Simulation summary

DFT (r2SCAN) run on Ir2MnGa (P4/mmm) finished: resistivity × MFP, worst axis = 15.5 ×10⁻¹⁶ Ω m²
DFT (r2SCAN) run on hexagonal ZrPtSn (#186) finished: interband absorption onset energy = 0.61 eV, solar absorptance of an opaque sample = 50 %, visible transmittance T_vis at a film thickness of 10 nm = 17 %, spectral extent of optical hyperbolicity = 0.00 eV, average interband ε₂ between 800 and 2500 nm = 14
DFT (r2SCAN) run on monoclinic Na₂Mn₂TiS₆ (#12) finished: absolute value of eQV_zz/h at the manganese nucleus = 5.06 MHz, highest nuclear quadrupole resonance frequency of manganese = 1.43 MHz, Ti-site V_zz = 3.77 ×10²¹ V/m², asymmetry parameter η of the Ti EFG tensor = 0.21, absolute value of eQV_zz/h at the titanium nucleus = 22.5 MHz, highest nuclear quadrupole resonance frequency of titanium = 4.81 MHz
r2SCAN+U+rVV10 run on Mg3VI8 (R-3m) finished: ⟨μ_spin(V)⟩ including induced moments = 3 μ_B
r2SCAN+rVV10 run on triclinic C₁₃H₉Fe₂NO₆S (#2) finished: n(N 2p) per atom summed over filled states = 3.6, occupied N 2p band centre relative to the VBM = -5.59 eV, n(H 1s) per atom summed over filled states = 0.7, occupied H 1s band centre relative to the VBM = -6.15 eV, n(Fe 3d) per atom summed over filled states = 6.8, occupied Fe 3d band centre relative to the VBM = -1.86 eV
DFT (r2SCAN) run on rhombohedral YScTeS (#160) finished: reflectance at 450 nm = 29 %, reflectance at 550 nm = 35 %, reflectance at 633 nm = 45 %, reflectance at 650 nm = 45 %
r2SCAN+rVV10 run on tetragonal Cs₂CaMgBi₂ (#115) finished: average Bader volume of Cs = 43.5 Å3, average Bader volume of Ca = 16.2 Å3, average Bader volume of Mg = 10.7 Å3, average Bader volume of Bi = 65.0 Å3
DFT (r2SCAN) run on hexagonal MgZr₂Zn₆ (#191) finished: plasma frequency = 3.79 eV, Fermi-surface rms average of v_F = 5.21 ×10⁵ m/s, figure of merit ρ_0λ = 18.8 ×10⁻¹⁶ Ω m², lowest plasma frequency ω_p = 3.29 eV, highest plasma frequency ω_p in any direction = 4.64 eV, product of bulk resistivity and mean free path (ρ_0λ) along the optimal axis = 11.7 ×10⁻¹⁶ Ω m²
DFT (r2SCAN) run on cubic HfRhPdZn (#216) finished: ε″ (interband, 3 eV) = 13, ε″ (interband, 5 eV) = 12
DFT (r2SCAN) run on orthorhombic SrCaMnS₃ (#62) finished: electron m* (∥ b) = 0.51 m₀, electron effective mass along a = 0.88 m₀, electron effective mass along c = 1.1 m₀
DFT (r2SCAN) run on rhombohedral Sr₃SbO₆ (#148) finished: average volume per atom = 16.6 Å³/atom
DFT (r2SCAN) run on tetragonal CaFeCoB₂ (#119) finished: magnetization M = 0.00 μB per atom